{"compound": "V_O–2H complex near the a-SiO2/a-InGaZnO4 interface in model 2", "system": "within non-crystalline SiO2, 1.7 Å from interface no. 1", "method": "HSE06 hybrid DFT", "remark": "one site in one model; one charge is only metastable; the passivant doesn't stay bonded at the defect; includes a wider rearrangement of the stack; an unsure charge correction; its depth differs with its charge; this method missed its lab check", "defect level (+4/+3) above EV of a-InGaZnO4 [eV]": 4.98}
{"compound": "O vacancy in the vicinity of the a-InGaZnO4/a-Al2O3 interface", "system": "within non-crystalline InGaZnO4, 0.7 Å from interface no. 2", "method": "HISS", "remark": "one site in one model; one charge is only metastable; a lower structure may be missing; the same calculation in HSE06 missed its lab check", "defect level (+2/+1) above EV of a-InGaZnO4 [eV]": 4.85}